Formula	Space group	System	Functional	Remark	Result
γ-CuTi-type AgZr	-	r2SCAN structure	r2SCAN meta-GGA	-	ballistic conductance per unit area across the (001) plane 0.470 ×10¹⁵ S/m²; ballistic conductance per unit area across the (100) plane 0.603 ×10¹⁵ S/m²; ballistic conductance per unit area across the (110) plane 0.575 ×10¹⁵ S/m²; ballistic conductance per unit area across the (101) plane 0.584 ×10¹⁵ S/m²; ballistic conductance per unit area across the (111) plane 0.576 ×10¹⁵ S/m²
Cu(P(CH3)3)* → Cu* + P(CH3)3* on Cu(111)	-	-	r2SCAN+rVV10//rev-vdW-DF2	this method puts whole depositions too far uphill	reaction energy with each species adsorbed separately 0.14 eV
pair of neutral Br and Ta atoms in vacuum	-	lowest electronic state found, spin-unrestricted	scalar-relativistic Hartree-Fock	unlike r2SCAN's	twice the total spin projection (2S_z) at 0.35 Å 2; twice the total spin projection (2S_z) at 0.5 Å 2; twice the total spin projection (2S_z) at 1.2 Å 6; twice the total spin projection (2S_z) at 1.3 Å 2; twice the total spin projection (2S_z) at 1.4 Å 2; twice the total spin projection (2S_z) at 1.5 Å 2
clean monoclinic ZrO2(-111) surface	-	Si atom (in H6NSi2; bonded to 3 H and N; one of 2 alike) of reacted trisilylamine (split into SiH3 (on O) and H6NSi2 (on Zr)), coverage 0.75 per nm²	HSE06 ΔSCF on r2SCAN+rVV10 geometries	not checked against measurements; other products may be lower	Si 2p3/2 photoelectron binding-energy shift ΔEb, taking Si bonded to 3 H and N in gaseous SiH3(NSi2H6) as zero -1.30 eV
W/Cl/Si(100)-(2×1) (single W adatom, one Cl per dimer atom)	-	-	r2SCAN+rVV10	this method missed its lab check on metal adatoms; one such structure, met by chance	Ead from the free atom, after surface incorporation or rearrangement -5.112 eV
(10-10) surface of β-Si3N4 terminated by NH2 (4.5 nm⁻²) and NH (4.5 nm⁻²)	-	etch step (*N)3Si(NH2) + H2O(g) → (*N)2Si(NH2)(OH) + *NH (H2O breaking the Si-N back bond), 1.32 nm² cell	HSE06-D3(BJ)//r2SCAN+rVV10 with a ωB97M-V cluster correction	not checked against measurements	energy change on adsorption of the intact reactant (negative if bound) -0.59 eV
bare monoclinic ZrO2(-111)	-	reaction Zr(CH3COO)* + CH3COOH(g) → Zr(CH3COO)2* + H* (on O) at a top Zr atom (originally bonded to 6 O), 1.33 nm² cell	ωB97M-V//r2SCAN+rVV10	not checked against measurements; a state may be metastable	ΔE_uptake of the ligand -2.20 eV
Ag	Fm-3m, No. 225	substitutional Zn dopant	RPBE	the same calculation in PBEsol missed its lab check	isotropic elastic dipole (positive for lattice expansion) -1.5 eV
wurtzite-structure GaN with 16.7% of its cation sites occupied by Y	-	stress-free, one quasi-random Ga40Y8N48 cell, lowest unconstrained path found for polarization reversal in 48 formula units	r2SCAN+rVV10	not checked against measurements	barrier height for polarization switching 90.2 meV per formula unit
amorphous Ga-Zn oxide (Ga:Zn = 1:2)	-	Zn atom (neighbours O at 1.93, 1.93, 2.02 and 2.06 Å; nearest metal Ga at 2.85 Å; 5.6 Å from the defect) at an O vacancy (charge +1; the missing O was bonded to 1 Ga and 3 Zn; nearest metals Ga at 1.6 Å, Zn at 2.3 Å, Zn at 2.4 Å, Zn at 2.5 Å and Ga at 3.5 Å)	HSE06 on r2SCAN geometries	not checked against measurements; a learned potential made the glass; the isotropic part lacks core polarization; this form is never the stable one in HSE06	⁶⁷Zn isotropic hf coupling 7.6 MHz; ⁶⁷Zn hyperfine tensor eigenvalue closest to zero 7.1 MHz; ⁶⁷Zn hyperfine coupling Ayy (intermediate-magnitude principal value) 7.2 MHz; largest-magnitude ⁶⁷Zn A-tensor principal component 8.4 MHz
amorphous InGaZnO4 (a-InGaZnO4)	-	13 O atoms (those within 4 Å of the defect) at an O vacancy holding two H (charge 0; as two H on metals; the missing O was bonded to 2 Ga and 1 Zn; nearest metals Ga at 1.7 Å, Ga at 1.9 Å, Zn at 2.0 Å, Zn at 3.8 Å and In at 3.9 Å)	r2SCAN meta-GGA	not checked against measurements; a learned potential made the glass	mean O 1s ΔBE (initial state, same atoms, defective minus defect-free) 0.03 eV
the gas-phase reaction P(iPr)3 → P(iPr)2 + iPr	-	-	CCSD(T)//PBE0-D3(BJ)	-	reaction enthalpy for bond cleavage at 298 K 276.9 kJ/mol
IrAl	Pm-3m	(100) surface, outer planes as cut: Al/Ir/Al/Ir at depths of 0.0/1.5/3.0/4.5 Å	optB88-vdW//rev-vdW-DF2	not checked against measurements	work function Φ 4.5 eV
amorphous TiO2 with 4.1 OH per nm²	-	H2 adsorbed on a full inhibitor layer of bis(dimethylamino)dimethylsilane (bound by SiMe2(NMe2)2 + H* → SiC4H12N* + C2H7N; 2.0 per nm²), 1.46 nm² cell	r2SCAN+rVV10	one patch of a glass that a learned potential made	nearest-neighbor distance from the molecule's H to surface Ti 3.09 Å; net molecular charge in the adsorbed state (Bader partitioning) 0.00 e
aqueous cleavage of the Hf-N bond of Hf(NH2)3-NHHf(NH2)3 (a cluster model of a nitrogen-rich nitride of Hf) by water	-	3 further explicit waters, in pure water, hydrolysis	ωB97M-V/C-PCM//B3LYP-D4	this method missed its lab check; the change with temperature is unreliable; the metal has fewer neighbors than in many solids, so may react far more easily than its film; the metal may hold too few waters; ωB97M-V's barriers on metals are below measured ones; forms with a further bridge, which can be much lower, were left out	log10 of the reaction rate per bond in 1/s from the Eyring equation for pure water at 80 °C 3.2; log10 of the reaction rate per bond in 1/s from the Eyring equation for pure water at 160 °C 4.9
amorphous GaZnO_x (Ga/Zn = 2/1)	-	H atom (of a hydroxyl; nearest O at 0.983 and 2.01 Å; its O has Ga at 1.94 Å (which has 5 O), Ga at 2.01 Å (5 O)) at interstitial H (charge +1; as a hydroxyl; nearest metals Ga at 2.4 Å, Ga at 2.5 Å, Zn at 2.8 Å, Zn at 2.9 Å and Zn at 3.3 Å)	r2SCAN meta-GGA	such values missed their lab check, which had only other elements; a learned potential made the glass; includes a lasting rearrangement of the glass	C_Q(²H) 0.241 MHz; EFG tensor asymmetry 0.07
Ir	Fm-3m, No. 225	unsupported 1.16-nm-thick nanosheet with (100) faces, made, 6 atomic layers, with 6.7 F atoms/nm² adsorbed in an ordered layer on the top face, 300 K, current along [001]	RPBE on rescaled r2SCAN geometries	not checked against measurements	Sharvin conductance per unit width with EF shifted by -0.2 eV 21.2 G₀/nm; Sharvin conductance per unit width with EF shifted by -0.1 eV 20.0 G₀/nm; Sharvin conductance per unit width with EF shifted by +0.1 eV 19.1 G₀/nm; Sharvin conductance per unit width with EF shifted by +0.2 eV 18.2 G₀/nm
Ni(CH2CHCH2)2* -> Ni(CH2CHCH2)(CH2CCH2)* + H* on δ-Ni2Si(100) with Ni termination, in the b < a < c setting	-	-	RPBE//rev-vdW-DF2	this method puts whole depositions too far uphill	reaction energy with each species adsorbed separately 0.19 eV
P substituting for Si at the Σ9 (221)[1-10] symmetric tilt grain boundary in fluorite CoSi2	-	substituting for Si 0.2 Å from the boundary plane, one solute atom per 1.27 nm²	r2SCAN meta-GGA	not checked against measurements	E_seg vs. substitutional solute in bulk CoSi2 (E_seg < 0: segregation favored) -0.34 eV
ring-opening reaction of cyclo[C(CC)CHCH(O)CHCH]* to adsorbed CHCHCH(O)CHCCC over Ru(10-11)	-	-	rev-vdW-DF2	not checked against measurements	reaction energy with each species adsorbed separately 0.40 eV
free-standing (001) slab of nonpolar orthorhombic (Pbcn) HfO2 with 6 cation layers	-	indexed on a 4.9 × 5.7 × 5.2 Å cell, with 1 H2O taken up on each face per 28 Å² cell	r2SCAN+rVV10	not checked against measurements	excess energy over the bulk monoclinic (P21/c) polymorph and free H2O molecules at 0 K 381.9 meV per cation; parent bulk phase energy with the monoclinic (P21/c) bulk set to zero 120.4 meV per cation
gas-phase dissociation ZnCl2(NMe3) → ZnCl(NMe3) + Cl	-	-	B2GP-PLYP-D3(BJ)//ωB97X-D3(BJ)	not checked against measurements	energy required to break the bond at T = 0 K 4.64 eV
non-crystalline SiO2	-	one Cl2 molecule, at one cell's lowest site, centred 3.02 Å from the nearest atom of the undisturbed glass, closest contact Cl to O 2.52 Å	r2SCAN+rVV10	not checked against measurements; a learned potential made the glass	solution energy (relative to the free gas, negative if bound) -0.36 eV; zero-point vibrational energy (ZPVE) correction to the solution energy 0.03 eV
single Cu atom on freestanding pristine monolayer 1H-TaS2	-	-	r2SCAN+rVV10 on rev-vdW-DF2 geometries	this method missed its lab check; noisy, as this method makes the sheet falsely magnetic	adsorption energy at the most stable site, relative to the isolated atom (positive = bound) 3.24 eV; transition-state energy for penetration relative to the free atom 0.04 eV
trimethylsilyl chloride adsorbed on the bare (111) surface of Cu2O	-	coverage 0.81 per nm², reacted: split into SiC3H9 (on Cu and O) and Cl (on Cu), 1 Si-Cl bond opened	ωB97M-V//r2SCAN+rVV10	not checked against measurements; other products may be lower	reactive chemisorption energy, gas-phase reference (negative = exothermic) -2.28 eV
homogeneous gas reaction CrO2Cl2 + NH3 → CrO(NH2)(OH)Cl2 (addition route)	-	-	ωB97X-D3(BJ)	a species has a lower, rearranged form	reaction entropy ΔSr (298 K, 1 bar) -141.6 J/(mol K); vibrational zero-point term in ΔrH 6.5 kJ/mol
clean Mo(110)	-	reaction C4H4N* + H2 → pyrrole + H* at a full inhibitor layer of pyrrole (bound by pyrrole → C4H4N* + ½ H2; 4.6 per nm²), 1.54 nm² cell, gas at 10 Pa	transition-state theory on rev-vdW-DF2//r2SCAN+rVV10	r2SCAN+rVV10 missed its lab check on layers' densities and losses; a higher saddle may lie on the way; the loss may only thin the layer	log10 of the site-normalized net reaction rate in s⁻¹ at 150 °C, with competing channels neglected -4.7; log10 of the site-normalized net reaction rate in s⁻¹ at 250 °C, with competing channels neglected -3.2; log10 of the site-normalized net reaction rate in s⁻¹ at 350 °C, with competing channels neglected -2.2; log10 of the site-normalized net reaction rate in s⁻¹ at 450 °C, with competing channels neglected -1.5
bond-breaking step that turns adsorbed Ti(NH3)F4 into adsorbed Ti(NH2)F4 plus hydrogen adatom on N/Ti-terminated TiN(100)	-	-	RPBE//rev-vdW-DF2	this method puts whole depositions too far uphill	reaction energy with each species adsorbed separately 0.54 eV
CsCl-type MgY	-	r2SCAN structure	HSE06 hybrid DFT	-	ρλ at constant λ 12.2 ×10⁻¹⁶ Ω m²
rutile O2Sn	P42/mnm, No. 136	K substitutional on Sn	DD-RSH-CAM	the host's gap may be too wide	(1-/1+) transition level above the valence band 2.08 eV; (1-/1+) transition level below the conduction band 2.06 eV; (2-/1-) double acceptor level above the valence band 2.66 eV; (2-/1-) double acceptor level below the conduction band 1.48 eV; (3-/2-) triple acceptor level above the valence band 3.01 eV; (3-/2-) triple acceptor level below the conduction band 1.13 eV
pair of neutral O and La atoms in vacuum	-	lowest electronic state found, relative to the separate atoms	scalar-relativistic ωB97M-V	not checked against measurements; the basis may hold a barely bound electron too tightly	two-body interaction energy at 0.35 Å separation 2290.3 eV
[Hf(C2H4NO2)(OH)5]²⁻(aq)	-	pentagonal bipyramidal, singlet, ligand bound by 1 amine N and 1 carboxyl O; ligand, in any protonation state: glycinate	B3LYP-D4/C-PCM with no outer waters	-	maximum harmonic vibrational wavenumber 3838 1/cm